| compound | space group | theory | result |
|---|---|---|---|
| Ba2PoF2 | I4/mmm | r²SCAN+rVV10 | mean Bader basin volume (Ba) 26.1 Å³; mean Bader basin volume (Po) 53.3 Å³; mean Bader basin volume (F) 15.4 Å³ |
| Sn3NiCa3 | C2/m, monoclinic | r2SCAN | mean Bader basin volume (Ca) 15.4 Å³; mean Bader basin volume (Ni) 21.4 Å³; mean Bader basin volume (Sn) 38.6 Å³ |
| ZnMgPbF6 | P-31c, trigonal | r2SCAN | mean Bader basin volume (Pb) 22.2 Å³; mean Bader basin volume (Mg) 4.5 Å³; mean Bader basin volume (Zn) 8.6 Å³; mean Bader basin volume (F) 15.3 Å³ |
| Cs2Tl2HgSe4 | P-1 | r²SCAN+rVV10 | mean Bader basin volume (Cs) 36.5 Å³; mean Bader basin volume (Tl) 34.5 Å³; mean Bader basin volume (Hg) 29.8 Å³; mean Bader basin volume (Se) 35.1 Å³ |